(11-20) Na2TiF6 surface [R3] by DFT (r2SCAN) -> surface energy per unit area 0.3 J m-2
Ba4Y3AgAl4O15 [Cmc21] by Boltzmann equation in r²SCAN -> r2SCAN coherence fraction κC/(κP + κC) at 300 K 50 %, highest-to-lowest directional ratio of lattice thermal conductivity κl at 300 K obtained by solving the BTE with r2SCAN force constants 1.22, smallest principal value of the lattice thermal conductivity tensor at 300 K from the Boltzmann transport equation with r²SCAN 1.01 W/mK, mean phonon Γ/ω (r2SCAN, 300 K) 3.6 %, mean κ_lat at T = 300 K obtained by solving the phonon Boltzmann equation with r2SCAN force constants 1.14 W/mK
Ba4Sr4PbFe4Hf2O16Br6 [P2/m] by r²SCAN+U -> average volume per atom 19 Å³ per atom
Rb9In4As7 [P-1] by hybrid DFT (HSE06) -> calculated direct gap Eg^dir 1.07 eV